First-principles data

compound	system	functional	remark	result
amorphous Ga-Zn-O with Ga:Zn = 1:1	O atom (bonded to 1 Ga and 3 Zn; to 1 Ga and 2 Zn without the defect; 3.79 Å from the defect) at an O vacancy (charge 0; the missing O was bonded to 2 Ga and 1 Zn; nearest metals Ga at 1.7 Å, Zn at 1.9 Å, Ga at 2.9 Å, Ga at 3.0 Å and Ga at 3.6 Å)	HSE06 on r2SCAN geometries	such values missed their lab check; a learned potential made the glass; includes a lasting rearrangement of the glass	NQCC C_Q for ¹⁷O 2.79 MHz
gaseous MoCpCl(CO)3	name: tricarbonylchloro(cyclopentadienyl)molybdenum	G0W0@ωB97X-D3(BJ)//ωB97X-D3(BJ)	not checked against measurements	ionization energy of occupied level 13, counted from the highest, degenerate levels grouped 15.7 eV; ionization energy of occupied level 14, counted from the highest, degenerate levels grouped 16.2 eV; ionization energy of occupied level 15, counted from the highest, degenerate levels grouped 18.5 eV; ionization energy of occupied level 16, counted from the highest, degenerate levels grouped 18.6 eV; ionization energy of occupied level 17, counted from the highest, degenerate levels grouped 18.8 eV; ionization energy of occupied level 18, counted from the highest, degenerate levels grouped 18.9 eV